r2SCAN predicts that an In atom (bonded to 5 O; 3.98 Å from the defect) at an O vacancy holding one H (charge -1; as H on metal; the missing O was bonded to 1 In, 1 Ga and 2 Zn; nearest metals Zn at 1.9 Å, Ga at 1.9 Å, In at 2.3 Å, Zn at 2.4 Å and Ga at 3.5 Å) in low-density non-crystalline InGaZnO₄ (mass density 5.53 g/cm³) (remark: such values missed their lab check, which had only other elements; a learned potential made the glass; it may ionize in a larger cell; metals trap two of the electrons, and in HSE06 such forms are almost never as stable as charge +1) has a ¹¹⁵In quadrupolar coupling constant C_Q of 137 MHz and a ηQ of 0.62.
LAK on r²SCAN geometries predicts that an In atom (bonded to 5 O; 2.49 Å from the defect) at interstitial H (charge +1; as a hydroxyl; nearest metals In at 2.5 Å, Zn at 2.5 Å, In at 2.7 Å, In at 2.7 Å and Zn at 2.7 Å) in a-In–Ga–Zn–O with cation ratio In:Ga:Zn = 1:1:2 (remark: such values missed their lab check, which had only other elements; a learned potential made the glass) has a ¹¹⁵In quadrupolar coupling constant C_Q of 204 MHz.